Calculated properties

formula, space group, case, theory, remark, result
Hf2VC3, I4/mmm, "(110) face, thickness t = 4.5 Å", HSE06 hybrid DFT, -, work function 3.12 eV
Mg2Cr2Fe4B7C, Fmm2, middle pair, DFT (PBEsol), -, density of states within about 0.4 eV of the Fermi level 0.529 states/eV per atom; spin polarisation near the Fermi level -10.02 %; net spin moment of the cell 8.046 μB; largest spin moment on one atom 1.118 μB; interaction energy of the pair (negative for attraction) 0.010 eV
Ta3Mo3C4, P4mm, "(110) face, thickness t = 4.4 Å", DFT (PBEsol), -, density of states within about 0.2 eV of the Fermi level 0.384 states/eV per atom
TaMo2MnRu2, I4/mmm, -, MACE-MPA-0 (machine-learned potential), -, volume 14.7 Å³/atom
NaTi5Se8, C2/m, "neutral missing Se atom (v_Se) (site 4 of 4), 28 atoms/cell", HSE06 hybrid DFT, -, density of states within about 0.4 eV of the Fermi level 0.436 states/eV per atom
Y4BiP3S4, I-42m, -, DFT (PBEsol), doubtful: the cell and its end members may not have kept one structure, energy of mixing from YBiS and YPS in the P4/nmm structure 10.85 meV/atom
Ba2Mg6Sn3, P-62m, "(10-10) face, thickness t = 22.7 Å", r2SCAN meta-GGA, -, density of states within about 0.2 eV of the Fermi level 0.316 states/eV per atom
CdGaSbSe, R3m, "(11-20) face, thickness t = 15.1 Å", HSE06 hybrid DFT, -, computed smallest direct gap 1.485 eV
In3Ga3B2As8, Pm, "Mg substituting for In (site 1 of 3), 1 in 6", DFT (PBEsol), -, computed gap between filled and empty levels 0.000 eV
Y3Sc2InN6, C2/m, -, r2SCAN+D3(BJ), doubtful, mean electron effective mass 0.34 m_e
ordered CdSe0.25Te0.75, Amm2, -, HSE06 hybrid DFT, -, mean electron effective mass 0.10 m_e
InSnO3, P-31m, -, DFT (PBEsol), -, median energy of the optical transitions 5.481 eV
NaAg3S2, Fd-3m, -, HSE06 hybrid DFT, -, computed widest gap near the Fermi level 1.959 eV; computed gap between filled and empty levels 1.959 eV
CaAuAl, P31m, -, r2SCAN meta-GGA, -, lattice constant a 7.196 Å; lattice constant c 4.276 Å
CaPtP, P-6m2, "(11-20) surface, 4.0 Å film", HISS, -, density of states within about 0.2 eV of the Fermi level 0.348 states/eV per atom
double perovskite LiLa2RuO6, -, "neutral missing La atom (v_La), 40 atoms/cell", BEEF-vdW, not the ground state, net spin moment of the cell 9 μB; largest spin moment on one atom 1.630 μB